Computed values

We ran r2SCAN+rVV10 on the (011̄2) facet of PbBi₈Sb₄As₃ in R3m, No. 160 and found that its surface energy is 0.46 J/m2.